## cubic CaLa2O4 in Fd-3m, neutral vacancy on the Ca sublattice (VCa), 28-atom host supercell
HSE results
remark: doubtful: the run may have ended in a false, metastable or unconverged electronic or spin state
calculated widest gap near the Fermi level: 4.353 eV
calculated gap between filled and empty levels: 0.000 eV
largest spin moment on one atom: 0.350 μB

## MgCoZn11 in P-1, neutral Zn vacancy (next to 2 Co and 8 Zn), 26-atom cell, from the pure elements
GGA-PBEsol results
formation energy: 0.74 eV

## monoclinic Ga2AlN2As in Pm, neutral vacancy on the N sublattice (VN) (site 4 of 4), 24-atom host supercell
mTASK results
density of states within about 0.4 eV of the Fermi level: 0.090 states/eV per atom

## orthorhombic AuAg12Sn3 in Amm2, Zn at the Sn position (ZnSn) (site 1 of 2), site fraction 1/6
SOGGA results
remark: doubtful: it includes the strain energy of another functional's geometry
substitution energy: 0.23 eV